Simulation summary

With r2SCAN, we obtain for GeO2 (I-42d) a mean Bader basin volume (Ge) of 7.9 Å³ and a mean Bader basin volume (O) of 18.9 Å³.

With r2SCAN+U, we obtain for O'3-NaNiO2 a mean Bader basin volume (Na) of 7.4 Å³, a mean Bader basin volume (Ni) of 7.8 Å³ and a mean Bader basin volume (O) of 12.1 Å³.

With r2SCAN+rVV10, we obtain for WOF4 (I4, No. 79) a mean Bader basin volume (W) of 8.6 Å³, a mean Bader basin volume (O) of 13.8 Å³ and a mean Bader basin volume (F) of 14.1 Å³.

With r2SCAN+U, we obtain for RbCrPuO6 (P2_1, No. 4) a mean Bader basin volume (Rb) of 27.4 Å³, a mean Bader basin volume (Cr) of 7.1 Å³, a mean Bader basin volume (Pu) of 16.3 Å³ and a mean Bader basin volume (O) of 17.2 Å³.

With r2SCAN+rVV10, we obtain for (CNS3Br)(AsF6) (P-1, No. 2) a mean Bader basin volume (C) of 7.6 Å³, a mean Bader basin volume (As) of 5.0 Å³, a mean Bader basin volume (N) of 16.0 Å³, a mean Bader basin volume (S) of 21.4 Å³, a mean Bader basin volume (Br) of 31.4 Å³ and a mean Bader basin volume (F) of 14.9 Å³.

With r2SCAN+U+rVV10, we obtain for TlFeBr4 (I4_1/amd, No. 141) a mean Bader basin volume (Tl) of 30.2 Å³, a mean Bader basin volume (Fe) of 12.6 Å³ and a mean Bader basin volume (Br) of 41.0 Å³.

Calculations on U2Pd2Sn (P4/mbm, No. 127) with r2SCAN yield a mean Bader basin volume (U) of 21.7 Å³, a mean Bader basin volume (Pd) of 21.6 Å³ and a mean Bader basin volume (Sn) of 27.3 Å³.

With r2SCAN, we obtain for Fe14CoAl (Cmmm, No. 65) a mean Bader basin volume (Fe) of 12.0 Å³, a mean Bader basin volume (Co) of 12.3 Å³ and a mean Bader basin volume (Al) of 7.7 Å³.

With r2SCAN, we obtain for Li3ScCd4 (P4/mmm, No. 123) a mean Bader basin volume (Li) of 3.7 Å³, a mean Bader basin volume (Sc) of 13.7 Å³ and a mean Bader basin volume (Cd) of 31.5 Å³.

With r2SCAN, we obtain for AcAuGa6 (P4/mmm) a mean Bader basin volume (Ac) of 25.8 Å³, a mean Bader basin volume (Au) of 23.6 Å³ and a mean Bader basin volume (Ga) of 18.9 Å³.

Calculations on CsIn(HPO4)2 (P2_1/c, No. 14) with r2SCAN yield a mean Bader basin volume (Cs) of 34.7 Å³, a mean Bader basin volume (In) of 11.3 Å³, a mean Bader basin volume (H) of 1.7 Å³, a mean Bader basin volume (P) of 2.8 Å³ and a mean Bader basin volume (O) of 15.8 Å³.

Calculations on Ba3Au2Ge2 (Immm) with r2SCAN yield a mean Bader basin volume (Ba) of 29.6 Å³, a mean Bader basin volume (Au) of 38.6 Å³ and a mean Bader basin volume (Ge) of 28.2 Å³.

With r2SCAN, we obtain for TlBiCd2O6 (P2_1/c, No. 14) a mean Bader basin volume (Tl) of 15.3 Å³, a mean Bader basin volume (Bi) of 12.5 Å³, a mean Bader basin volume (Cd) of 14.7 Å³ and a mean Bader basin volume (O) of 12.9 Å³.

Calculations on Cu2Sn (Fd-3m, No. 227) with r2SCAN yield a mean Bader basin volume (Cu) of 13.1 Å³ and a mean Bader basin volume (Sn) of 19.9 Å³.

With r2SCAN+U, we obtain for NiAlAtO6 (P42nm) a mean Bader basin volume (Ni) of 8.3 Å³, a mean Bader basin volume (Al) of 3.3 Å³, a mean Bader basin volume (At) of 11.5 Å³ and a mean Bader basin volume (O) of 12.3 Å³.

With r2SCAN+rVV10, we obtain for Sr3Pd2Sb4 (C2/m, No. 12) a mean Bader basin volume (Sr) of 20.2 Å³, a mean Bader basin volume (Pd) of 27.2 Å³ and a mean Bader basin volume (Sb) of 35.1 Å³.

Calculations on Hf3Pd12Bi (P4/mmm) with r2SCAN yield a mean Bader basin volume (Hf) of 12.4 Å³, a mean Bader basin volume (Pd) of 16.8 Å³ and a mean Bader basin volume (Bi) of 19.4 Å³.

With r2SCAN, we obtain for Mg4Rh2GeSi (P-6m2) a mean Bader basin volume (Mg) of 6.5 Å³, a mean Bader basin volume (Rh) of 33.1 Å³, a mean Bader basin volume (Ge) of 22.4 Å³ and a mean Bader basin volume (Si) of 21.4 Å³.

Calculations on K3LaY2Te6 (C2/m, No. 12) with r2SCAN+rVV10 yield a mean Bader basin volume (K) of 22.4 Å³, a mean Bader basin volume (La) of 23.5 Å³, a mean Bader basin volume (Y) of 16.7 Å³ and a mean Bader basin volume (Te) of 51.5 Å³.

Calculations on Ba5Mg4In4 (I4/m, No. 87) with r2SCAN yield a mean Bader basin volume (Ba) of 35.9 Å³, a mean Bader basin volume (Mg) of 14.1 Å³ and a mean Bader basin volume (In) of 56.4 Å³.

With r2SCAN, we obtain for DyRuGa3 (Pm-3m, No. 221) a mean Bader basin volume (Dy) of 15.8 Å³, a mean Bader basin volume (Ru) of 19.7 Å³ and a mean Bader basin volume (Ga) of 17.0 Å³.

Calculations on Sc3RuCu2 (P4/mmm, No. 123) with r2SCAN yield a mean Bader basin volume (Sc) of 11.0 Å³, a mean Bader basin volume (Ru) of 24.0 Å³ and a mean Bader basin volume (Cu) of 21.8 Å³.

Calculations on Ba3Ga2SnSi (Imm2) with r2SCAN yield a mean Bader basin volume (Ba) of 31.5 Å³, a mean Bader basin volume (Ga) of 26.6 Å³, a mean Bader basin volume (Sn) of 43.8 Å³ and a mean Bader basin volume (Si) of 38.6 Å³.

With r2SCAN, we obtain for La3Ni2Ga2 (Pbcm, No. 57) a mean Bader basin volume (La) of 24.2 Å³, a mean Bader basin volume (Ni) of 18.2 Å³ and a mean Bader basin volume (Ga) of 23.7 Å³.

With r2SCAN+U+rVV10, we obtain for Cs2FeBr4 (P-1, No. 2) a mean Bader basin volume (Cs) of 39.2 Å³, a mean Bader basin volume (Fe) of 14.3 Å³ and a mean Bader basin volume (Br) of 42.4 Å³.

With r2SCAN, we obtain for HfNi2Al5 (I4/mmm, No. 139) a mean Bader basin volume (Hf) of 16.9 Å³, a mean Bader basin volume (Ni) of 19.9 Å³ and a mean Bader basin volume (Al) of 11.5 Å³.

Calculations on FeCuAl2 (Fm-3m) with r2SCAN yield a mean Bader basin volume (Fe) of 18.9 Å³, a mean Bader basin volume (Cu) of 16.9 Å³ and a mean Bader basin volume (Al) of 7.3 Å³.

With r2SCAN, we obtain for PmAsO4 (I41/amd) a mean Bader basin volume (Pm) of 15.2 Å³, a mean Bader basin volume (As) of 7.7 Å³ and a mean Bader basin volume (O) of 15.4 Å³.

With r2SCAN+rVV10, we obtain for BaAg2SiTeSe3 (Cm, No. 8) a mean Bader basin volume (Ag) of 23.5 Å³, a mean Bader basin volume (Ba) of 27.6 Å³, a mean Bader basin volume (Si) of 9.7 Å³, a mean Bader basin volume (Te) of 36.9 Å³ and a mean Bader basin volume (Se) of 31.9 Å³.

With r2SCAN, we obtain for BaY2MnS5 (I4/mcm, No. 140) a mean Bader basin volume (Ba) of 25.8 Å³, a mean Bader basin volume (Y) of 14.4 Å³, a mean Bader basin volume (Mn) of 12.7 Å³ and a mean Bader basin volume (S) of 27.2 Å³.

With r2SCAN, we obtain for NpIr2Si2 (P4/nmm) a mean Bader basin volume (Np) of 19.2 Å³, a mean Bader basin volume (Ir) of 22.2 Å³ and a mean Bader basin volume (Si) of 10.4 Å³.

With r2SCAN, we obtain for Sc2Mg2Pd3 (R-3m, No. 166) a mean Bader basin volume (Sc) of 11.4 Å³, a mean Bader basin volume (Mg) of 7.6 Å³ and a mean Bader basin volume (Pd) of 31.0 Å³.